formula, symmetry, theory, cell volume per atom [Å3/atom]
Pt2ZnGa, P4/mmm, r²SCAN, 14
BaC6, P6_3/mmc, r2SCAN+rVV10, 12